DFT results

formula  case  theory  remark  effective screening length [Å]
ferroelectric Pca2_1 ZrO<sub>2</sub>(001) film sandwiched between Ti-terminated TiN(111) electrodes under short-circuit conditions  8 cation planes thick, rock-salt TiN strained to fit the film, abrupt single-domain model, polarization counted from cubic fluorite, with 1/2 O added for each outermost cation at its top interface, at the top electrode  r²SCAN+rVV10  this method missed its lab check; a band edge is near the Fermi level in r2SCAN+rVV10, so carriers may spill into the film; includes any change in the interface's bonding  0.018